{"compound": "P2 Tc1", "space_group": "Pnnm, no. 58", "method": "r²SCAN+rVV10", "magnetic moment [Bohr magnetons per atom]": 0.0}
{"compound": "Be1 Er1 Si1", "space_group": "P6₃/mmc, no. 194", "method": "r2SCAN", "ΔEf [eV per atom]": -0.7}